Computed values

[r2SCAN+rVV10] NaPtCl₅ (No. 15): atomization energy per atom with SOC = 2.94 eV/atom